DFT results

compound & space group & case & functional & remark & result \\
\hline
amorphous In-Ga-O with In:Ga = 2:1 & - & O atom (bonded to 2 In and 2 Ga; to 1 In and 2 Ga without the defect; 3.20 Å from the defect) at an O vacancy (charge 0; the missing O was bonded to 2 In and 2 Ga; nearest metals In at 1.8 Å, Ga at 1.8 Å, In at 2.1 Å, Ga at 2.3 Å and Ga at 3.7 Å) & r²SCAN & such values missed their lab check; a learned potential made the glass & C_Q(¹⁷O) 2.09 MHz; asymmetry parameter of the nuclear quadrupole interaction 0.37 \\
a Si vacancy near the interface of Si3N4 on Si(111) & - & 0.7 Å into the Si from interface 1, at a site bonded to 1 N + 3 Si & HISS & one site in one model; a nearby site is lower; a lower state of another sort isn't counted; the same calculation in HSE06 missed its lab check & U_eff (q = -1) 0.70 eV \\
zinc-blende AsGa & - & Ta-on-Ga substitution (TaGa), μ$_{tot}$(q = +1) = 1 μB, μ$_{tot}$(q = 0) = 2 μB & DD-r2SCAN & - & offset ΔQ of the potential energy curve minima for charge states +1 and 0 1.27 amu^½ Å; maximum atomic displacement between charge states +1 and 0 0.04 Å \\
O interstitial near the amorphous SiO$_2$/amorphous InGaZnO$_4$ interface & - & 1.2 Å into the amorphous InGaZnO4 from interface 1, bonded to 1 In + 1 O at charge +2, bonded to 2 Ga + 1 In at charge -2 & HSE06 & one site in one model; this method missed its lab check & isotropic HFCC (17O) of the atom with the largest spin population, charge state -1 -58.1 MHz \\
TiC & Fm-3m & interstitial O, O takes a site of C and pushes that atom out, under 1 bar of O2, if no compound forms & r2SCAN+rVV10 on rescaled r2SCAN geometries & not checked against measurements; beyond the dilute limit, so only a formal value & log10 of the equilibrium concentration of dissolved O in atoms per host atom at 100 °C 12.2; log10 of the equilibrium concentration of dissolved O in atoms per host atom at 400 °C 5.0; log10 of the equilibrium concentration of dissolved O in atoms per host atom at 800 °C 1.7 \\
monoclinic ZrO2 & P21/c & Cr on Zr's site, charge 0, spin 1, about C1 symmetry, nucleus: O with 1 Cr at 1.79 Å and 2 Zr at 2.25 to 2.27 Å, 1.79 Å from the atom with the most spin & r2SCAN on HSE06 geometries & - & C$_Q$(¹⁷O) 3.38 MHz; spin-up minus spin-down electron count in the atom's Voronoi cell -0.050 electrons \\
HCOOH on PF$_3$-precovered Ru(0001) (2.9 PF$_3$/nm²) & - & A = 1.02 nm² & optB88-vdW//rev-vdW-DF2 & the same calculation in rev-vdW-DF2 missed its lab check on clean surfaces & adsorption energy E$_{ads}$ (negative = bound) -1.02 eV; change in adsorbate binding energy from the clean surface (positive = weakened, negative = strengthened) -0.16 eV \\
hydroxylated monoclinic HfO2(001), with 7.6 bridging OH per nm² & - & band of the Mo-O stretch of O bonded to Mo (one mode per cell) at the reacting site after the step O-H* + O-MoO2Cl* → (O)2MoO2* + HCl (earlier: MoO2Cl2 binds at O-H and loses Cl as HCl), 1.1 nm² cell & rev-vdW-DF2 & the product may have lower forms & mean length of the bonds involved in the stretch 1.693 Å \\
HCl adsorbed on CsCl-type RuSi(110), Ru/Si termination, Cl precoverage 3.1 nm⁻² & - & A = 0.97 nm² & r2SCAN+rVV10//rev-vdW-DF2 & the same calculation in rev-vdW-DF2 missed its lab check on clean surfaces; an adsorbed state may be short-lived & adsorption energy E$_{ads}$ (negative = bound) -0.29 eV; change in adsorbate binding energy from the clean surface (positive = weakened, negative = strengthened) 0.04 eV \\
S-covered ZrN(100) at a coverage of 2.4 S atoms/nm², starting from the clean surface & - & cell area 0.84 nm² & r2SCAN+rVV10 & from a provisional projection & avg. ICOHP (Zr–N back bonds, intact), before modification, surface Zr binding 1 added S -3.69 eV; average Zr-N back-bond ICOHP after surface modification (unbroken bonds, surface Zr with 1 added S) -3.08 eV \\
Ir & Fm-3m & step along [001] on the (110) surface, unreconstructed, one layer high, from the vicinal (210) surface with terraces 4.1 Å wide & PBEsol & rough, as it depends on the slab's thickness; such dipoles came out smaller than the few measured ones & dipole moment per step-edge period μ$_{step}$ (positive for a work function decrease) -0.023 D \\
wurtzite InN & P63mc & Ca on In's site & DD-RSH-CAM & an unsure finite-size correction; this method missed its lab check & (0/−) defect level above the top of the valence band 0.36 eV; (0/−) defect level below the bottom of the conduction band 0.32 eV \\
amorphous Ga-Zn-O with Ga:Zn = 1:5 & - & O atom (bonded to 1 Ga and 3 Zn at 1.87 to 2.12 Å), quenched, defect-free, sample ID 5 & r2SCAN with semicore states & such values missed their lab check; a learned potential made the glass & C_Q(¹⁷O) -3.03 MHz \\
ordered Hf$_{0.5}$Zr$_{0.5}$O$_2$ & No. 7 & Ti–F complex (TiHf–FO), polar orthorhombic phase, Hf and Zr in alternate (001) planes, charge 0, spin 1/2, on the O site with 2 Hf and 1 Zr at a mean 2.11 Å, about C1 symmetry, nucleus: Zr with 7 O at 2.04 to 2.25 Å, 3.35 Å from the atom with the most spin & HSE06 & not checked against measurements & quadrupole interaction constant eQV_zz/h for zirconium-91 16.1 MHz; nuclear quadrupole coupling asymmetry η 0.79 \\
Si•(O₂Si) dangling bond near the Si(110)/SiO$_2$ boundary & - & 1.4 Å into the amorphous SiO2 from interface 1, total charge 0, reaction: Si-H + HCl → Si-Cl + H2 & RPBE & one path at one site in one model; not checked against measurements & forward barrier height 1.27 eV \\
single Zr-for-Ti substitution 0.2 Å under the mixed Si–Ti termination of Ti$_5$Si$_3$(0001) & - & - & BEEF-vdW on rescaled rev-vdW-DF2 geometries & the same calculation in rev-vdW-DF2 missed its lab check on pure metals & substitutional energy of Zr at the Ti site (μ_Zr and μ_Ti from the pure solids) -0.09 eV; segregation energy E$_{seg}$ with respect to the same type of site at a depth of 5.1 Å (negative if this site is favoured) 0.02 eV \\
Cl-decorated •Ge≡Ge_3 center in the near-interface region of a GeO$_2$/Ge(001) stack & - & depth in Ge = 1.4 Å, relative to interface 2 & HSE06 & one site in one model; the site was built around H, so may be tight; a lower structure may be missing; not checked against measurements & energy released on binding a free Cl atom, with the defect in charge state 0 both before and after 2.17 eV; binding energy E$_b$ with respect to a free Cl atom (E$_F$ at the Ge VBM, E$_b$ > 0 if bound) 2.17 eV; BE relative to gas-phase atomic Cl (E$_F$ = (E$_C$ + E$_V$)/2 of Ge, positive = favorable binding) 1.96 eV; Cl detachment energy to a free atom (electron chemical potential at the Ge conduction band bottom, positive if bound) 1.63 eV \\
hexagonal GaN & - & In–Fe complex (InGa–FeGa), charge +1, spin 2, about Cs symmetry, nucleus: In with 4 N at 2.09 to 2.16 Å, part of the defect, 3.2 Å from the atom with the most spin & r2SCAN on HSE06 geometries & - & ¹¹⁵In nuclear quadrupole coupling constant 133 MHz; spin-up minus spin-down electron count in the atom's Voronoi cell 0.005 electrons \\
cubic C & No. 227 & O–Ge complex (OC–GeC), charge -1, spin 1/2, about C1 symmetry, nucleus: C with 1 O at 1.31 Å and 3 C at 1.50 to 1.53 Å, 3.03 Å from the atom with the most spin & r2SCAN on HSE06 geometries & in a test radical the isotropic part was over 25% off the all-electron value & isotropic ¹³C hyperfine coupling constant 29.6 MHz; axial component b of the carbon-13 hyperfine tensor (A∥ = a + 2b) 4.80 MHz \\
amorphous Al3O3N & - & one triplet O2 molecule, at one cell's lowest site, centred 2.13 Å from the nearest atom of the undisturbed glass, closest contact O to Al 2.28 Å, at rest & r2SCAN+rVV10 & a learned potential made the glass; bonds of the glass change; the search can miss sites where the gas takes an electron or reacts; the gas is partly an ion, which semilocal DFT favours & guest harm. vib. freq. (highest, glass fixed) 1450 cm-1; 2nd highest harmonic eigenfrequency of the guest with the glass immobilised 310 cm-1; 3rd highest harmonic frequency from the guest-only partial Hessian 280 cm-1; 4th highest guest harmonic frequency in the frozen-host approximation 230 cm-1; 5th highest guest harmonic frequency in the frozen-host approximation 220 cm-1; 6th highest guest harmonic frequency in the frozen-host approximation 170 cm-1 \\
a Si dangling bond (backed by two Si and one O) with added OH near the interface of Al2O3 on Si(001) & - & 0.6 Å into the Si from interface 1, the upper (001) face of Si against Al2O3 & HSE06 & one site in one model; the site was built around H, so may be tight; a lower structure may be missing; not checked against measurements & passivation reaction energy (negative if exothermic) exchanging atoms with O$_2$ molecules and H$_2$ molecules at a Fermi level at mid-gap of Si -4.51 eV; passivation reaction energy ΔE$_r$ (products minus reactants, H$_2$O source, 1/2 H$_2$ by-product, E$_F$ at mid-gap of Si) -1.90 eV \\
cubic zinc-blende AlN with 12.5% of the cations substituted by Li and 25% by Si & - & zero external stress, random alloy modelled by one Al$_{30}$Si$_{12}$Li$_6$N$_{48}$ SQS & PBEsol & not checked against measurements & unit-cell parameter a 4.334 Å \\
non-crystalline In$_2$O$_3$ & - & O atom (bonded to 4 In; 3.38 Å from the defect) at an O vacancy (charge +2; the missing O was bonded to 3 In; nearest metals In at 2.2 Å, In at 2.4 Å, In at 2.6 Å, In at 3.0 Å and In at 3.4 Å) & r²SCAN & not checked against measurements; a learned potential made the glass; without the cell's charged background, about 0.2 eV higher per unit of positive charge; with the core hole its sign may differ & O 1s binding energy shift without final-state effects, relative to the O average in the defect-free film 0.36 eV; initial-state O 1s core-level binding energy shift relative to the same atom in the defect-free structure 0.12 eV \\
h-BN & - & Mg–B complex (MgB–BN), at the measured lattice, charge -1, atom: Mg with 3 N at 1.93 to 2.24 Å and 1 B at 2.31 Å, part of the defect & HSE06 ΔSCF on r2SCAN geometries & such values missed their lab check, which had only other elements; the frozen core may make Mg's shifts 10 to 20% too large; less sure, as charge may have moved towards the hole & Mg 2p core-level binding energy shift relative to substitutional Mg on the B site in charge state -1 1.57 eV \\